DFT results

compound, system, functional, internuclear distance R(Mo-N) of the ruptured bond in the reaction product [angstrom], Mayer's bond order for the ruptured molybdenum-nitrogen bond in the reaction product, product Mo-N bond length (bond formed by the reaction) [angstrom], Mayer bond index for the Mo-N bond formed in the product, product Si-N bond length (bond formed by the reaction) [angstrom], Mayer bond index for the Si-N bond formed in the product
gas-phase reaction Mo(N(CH3)2)4 + cyclo[NHSiH2NHSiH2] → Mo(NHSiH2NHSiH2N(CH3)2)(N(CH3)2)3, second reactant: a molecular model of a silazane ring of two Si; surface modeled: silicon nitride, ωB97X-D3(BJ), 4.68, 0.00, 1.97, 0.88, 1.72, 1.07